First-principles data

Task: estimate the PET-MAD-S 1.6 (machine-learned potential) result for a RhPd2In6(11-20) slab (P-3m1, #164) (d_slab = 8.9 Å).
Answer: surface energy per unit area 1.0 J m-2

Q: What does DFT (PBEsol) give for Lu substituting for Hf (Lu_Hf) in tetragonal perovskite SrHfO3 (substitution level 1/6)?
A: The substitution energy is 3.1 eV.

Q: What does r2SCAN meta-GGA give for a SrMg2Y(110) slab (P4/mmm, #123) (d_slab = 5.6 Å)?
A: The surface energy per unit area is 0.7 J m-2.

Task: estimate the DFT (PBEsol) result for MgGa2Se2Te2 (C2, #5).
Answer: formation enthalpy -0.6 eV per atom